Simulation summary

[r²SCAN] silicon at the Σ5 (310)[001] symmetric tilt grain boundary in fcc iridium, solute at the most compressed Ir site of the GB, 1 atom per 0.94 nm² (remark: this method missed its lab check): segregation energy ΔE_seg from a bulk Ir substitutional site (negative if bound) = -0.15 eV
[LDA] layered hexagonal phase of Ga0.75Sc0.25N with an indium cation fraction of 16.7%, constrained to stay flat, relaxed lattice parameters and positions (zero stress), one Ga28Sc12In8N48 SQS, no configurational averaging (remark: not checked against measurements): lattice parameter a = 3.453 angstrom, c lattice parameter = 4.588 angstrom
[RPBE on rescaled r²SCAN geometries] tantalum monophosphide in I41md, tetragonal, isolated 0.43 nm thick (112) slab, Ta-terminated upper face, dissimilar lower face, 4 atomic layers, I ∥ [1-10] at 300 K (remark: not checked against measurements; very sensitive to the Fermi level): G_ball/W = 0.286 G₀/nm, ballistic conductance per unit cross-sectional area = 0.0505 ×10¹⁵ S/m², Sharvin conductance per unit area relative to the bulk value = 0.947, conductivity ratio σ/σ_bulk assuming equal, constant relaxation times = 0.414
[harmonic free energies on RPBE//rev-vdW-DF2] an adlayer of NO on Hf/N-terminated HfN(100), 1.03 nm² cell (remark: not checked against measurements; rough, and ignores reactions; a lower bound, as no denser layer was counted): equilibrium adlayer density at 200 °C in 10 Pa NO = 5.8 per nm², equilibrium adlayer density at 300 °C in 10 Pa NO = 5.8 per nm²
[B2GP-PLYP-D3(BJ)//ωB97X-D3(BJ)] the gas-phase dissociative electron attachment e⁻ + ScOCl → ScCl⁻ + O (remark: not checked against measurements): minimum energy thermochemically required for the reaction at 0 K = 6.05 eV
[PBE0-D3(BJ)] gas-phase reaction IrI3 + NH3 → IrI2(NH2) + HI (remark: not checked against measurements; the saddle lies below the separated products; a ground state's spin is unsure; the products need a change of spin; the barrier from the reactants' complex may be much higher): Δ‡H (one step, 298 K, from separated reactants) = 49.0 kJ/mol, single-step activation entropy from isolated reactants at T = 298 K, p = 1 bar = -147 J/(mol K)
[r²SCAN] noncentrosymmetric orthorhombic Pca2₁ polymorph of Hf0.5Zr0.5O2, (011) film, biaxial strain ε = +3%, one quasi-random cation arrangement in a Hf16Zr16O64 cell (remark: not checked against measurements): average clamped static dielectric constant = 28.6, static relative permittivity εr along the film normal at constant strain = 28.5, direction-averaged optical permittivity = 4.83, clamped static relative permittivity along a (long axis) = 21.9, low-frequency dielectric constant along [010], clamped cell = 31.3, ε33^S (static, polar axis c) = 32.7
[r²SCAN] Si in Fd-3m, ordered alloy with Be on 1 of 16 Si sites, neutral Si15Be cell of symmetry F-43m, in tension along [111], other stresses relaxed: E_strain at tensile strain ε = 1% = 0.9 meV per atom, E_strain at tensile strain ε = 2.5% = 5.1 meV per atom, E_strain at tensile strain ε = 5% = 19.2 meV per atom, E_strain at tensile strain ε = 7.5% = 43.1 meV per atom, E_strain at tensile strain ε = 10% = 77.7 meV per atom, E_strain at tensile strain ε = 12.5% = 122.0 meV per atom
[ωB97X-D3(BJ)] gaseous TeMeCl⁻, doublet, anion of: chloro(methyl)tellurium: Hirshfeld charge on Te = -0.24 e, methyl ligand Hirshfeld charge q(Me) = -0.15 e, Hirshfeld charge on Cl = -0.60 e, integrated spin density on the Te atom (Hirshfeld partitioning) = 0.74, Hirshfeld spin population on the methyl ligand = 0.04, integrated spin density on the Cl atom (Hirshfeld partitioning) = 0.23
[HSE06 ΔSCF on r²SCAN geometries] a-InGaZnO4 (cooling rate 3 K/ps), O atom (neighbours Zn at 1.95 Å (which has 4 O), In at 2.07 Å (5 O), In at 2.08 Å (4 O); 2.57 Å from the defect) at an O vacancy holding two H (charge 0; as two H on metals; the missing O was bonded to 2 In, 1 Ga and 1 Zn; nearest metals Ga at 1.7 Å, Zn at 2.0 Å, In at 2.2 Å, In at 2.6 Å and Zn at 3.3 Å) (remark: not checked against measurements; a learned potential made the glass): O 1s core-level binding energy shift relative to the O average in the defect-free film = 0.11 eV
[ωB97M-V//ωB97X-D3(BJ)] EI fragmentation MnCl(CO)5 + e⁻ → [CO]⁺ + MnCl(CO)4 + 2e⁻ (gas phase) (remark: not checked against measurements): minimum energy thermochemically required for the reaction at 0 K = 15.28 eV
[B3LYP-D4/C-PCM with 12 explicit outer waters] aqueous [WO2(C2H5O2)(OH)(H2O)], octahedral, singlet, ligand bound by 1 alcohol O and 1 alcohol OH, protonated at coordinated alcohol O; ligand, in any protonation state: ethylene glycol: mean bond length from W to the ligand's alcohol O = 1.942 Å, mean bond length from W to the ligand's alcohol OH = 2.294 Å, average W=O bond length = 1.758 angstrom, d_avg(W–OH) = 1.901 angstrom, d_avg(W–OH₂) = 2.270 angstrom, number of solute–outer water hydrogen bonds with the solute as donor = 4